Computed values

compound	symmetry	method	result
Rb2AgCuF8	Immm	r²SCAN	hole effective mass along the a axis 2.9 m_e; hole effective mass along b 3.2 m_e
Cs2SnSeS2	C2/m	r2SCAN+rVV10	average Bader charge of Cs 0.82 e; average Bader charge of Sn 1.46 e; average Bader charge of Se -0.97 e; average Bader charge of S -1.06 e
RbNa2TlBr6	R3	r2SCAN+rVV10	volume per atom 33 Å^3/atom
Ba2CaF8	Cm	r²SCAN	hole effective mass along b 2.6 m_e; effective mass of holes at 8° to the ab-plane normal 8.5 m_e; hole eff. mass (8° from a) 16 m_e
Sr2AuSi	P21/m	r²SCAN	Si-site Vzz 1.75 ×10²¹ V/m²; electric field gradient asymmetry η at the silicon nucleus 0.99
Ti3VAl2	Cmmm	r²SCAN	nearest-neighbour Ti–V distance 2.68 Å; nearest-neighbour Ti–Al distance 2.72 Å
KNaSnBr6	P-31c	r2SCAN+rVV10	average Bader volume of K 22.1 Å3; average Bader volume of Na 9.5 Å3; average Bader volume of Sn 14.6 Å3; average Bader volume of Br 41.9 Å3
MnPt5	C2/m	r²SCAN	nearest-neighbour Mn–Pt distance 2.71 Å; smallest platinum–platinum separation d_min 2.74 Å